First-principles data

Sc4AlInN6 in C2/m, #12; r2SCAN; mean distance from Al to its 6 nearest neighbours: 2.144 Å; mean distance from In to its 6 nearest neighbours: 2.308 Å